First-principles data

When an O atom (bonded to 1 Ga and 2 Zn at 1.82 to 1.94 Å) in amorphous InGaZnO4 (cooled at 3 K/ps) (defect-free, quenched sample 7) is calculated with LAK on r²SCAN geometries (remark: such values missed their lab check; a learned potential made the glass), the quadrupole coupling C_Q of ¹⁷O is 5.04 MHz.